Computed values

Crystal, Space group, Functional, Formation enthalpy [eV per atom]
NaY2ScS4, "C2/m, monoclinic", GGA-PBE, -1.90